Calculated properties

A Ga atom (bonded to 4 O; 3.93 Å from the defect) (the higher in coupling of 2 such) at an O vacancy holding one H (charge +1; as H on metal; the missing O was bonded to 3 In and 1 Ga; nearest metals Ga at 2.1 Å, In at 2.2 Å, In at 2.3 Å, In at 2.6 Å and Zn at 3.6 Å) in amorphous In-Ga-Zn-O (In:Ga:Zn = 3:2:1) was studied in HSE06 on r²SCAN geometries (remark: such values missed their lab check; a learned potential made the glass), where its gallium-71 quadrupolar coupling C_Q equals 29.5 MHz.

t-phase Hf₀.₅Zr₀.₅O₂ (P42/nmc) with 6.25% Y (cation-site basis) and 1.56% compensating O vacancies (O-site basis) (polar-phase (001) in-plane lattice, ε∥ = -1%, this phase in its lowest-energy epitaxial orientation, single quasirandom Hf₁₅Zr₁₅Y₂O₆₃ supercell) was studied in PBEsol (remark: the same calculation in r2SCAN+rVV10 missed its lab check), where its orientationally averaged static dielectric constant, clamped cell equals 46.5, its clamped out-of-plane static dielectric constant with the c axis lying in the film plane equals 60.3, its lowest principal clamped static permittivity ε^S equals 21.4, its intermediate principal static dielectric constant at constant strain equals 54.9 and its highest principal static k value at fixed strain equals 63.2.

Within r²SCAN+rVV10, the reaction Si-H + H2O → Si-OH + H2 of one molecule with one Si-H bond in hydrogenated amorphous silicon nitride (SiN:H) with 20% H (modelled as Si44N62H26) (at one 1.48 Å bond picked as typical, with the attacked Si bonded to H at 1.48, N at 1.74, N at 1.75 and N at 1.78 Å, and the leaving H to 1 Si, in the product) (remark: the glass is a bond-switching model) is found to have a partial charge of the attacked silicon from Bader analysis of 3.12 e and a partial charge (Bader) on the molecule's O of -1.47 e.

Within RPBE on r²SCAN geometries, Au migration by the interstitial mechanism in TiAlN2 (I41/amd) (an ordered alloy) (remark: not checked against measurements) is found to have a migration barrier Em (∥ [100]) of 1.65 eV, an Em (3D) of 1.96 eV and a solution energy at the highest saddle point, relative to bulk Au of 12.78 eV.